bare Ru(0001) versus amorphous HfO2 with 6.7 OH per nm², initial uptake of (cyclopentadienyl)tris(dimethylamido)hafnium after the inhibitor butylphosphonic acid (100 Pa; a layer with a one-molecule gap in each cell wherever it stays), precursor at 10 Pa / transition-state theory on r²SCAN+rVV10 (no better than guessing on published processes) (remark: this method missed its lab check on sticking probabilities; first steps on ideal surfaces, not a film's selectivity; one patch of a glass that a learned potential made; this approach missed its lab check on selectivity; uptake on HfO2 is rough; uptake on Ru(0001) is rough) / orders of magnitude by which uptake on Ru(0001) is faster than on HfO₂ at 150 °C -29.3 / orders of magnitude by which uptake on Ru(0001) is faster than on HfO₂ at 250 °C -24.3